GGA-PBEsol predicts that Ga₅P₃Sb₂ in Imm2 has a softest optical mode frequency at q = 0 (negative if unstable) of 45.77 cm⁻¹.
PET-OMat-S (machine-learned potential) gives In₄AlN₃P₂ in R3m a softest optical mode frequency at q = 0 (negative if unstable) of 39.91 cm⁻¹.
SevenNet-0 (machine-learned potential) predicts that La₂Cr₂CSi₂ in I4/mmm has a softest optical mode frequency at q = 0 (negative if unstable) of -211.2 cm⁻¹.
MACE-MPA-0+D3(BJ) (machine-learned potential) gives Cu₂Bi₂O₂SSe in P4mm a softest optical mode frequency at q = 0 (negative if unstable) of 54.29 cm⁻¹.